DFT results

Q: What does DFT-PBE give for W substituting for Nb in Nb (Im-3m) (1 in 32)?
A: The ΔE_sub is -0.11 eV.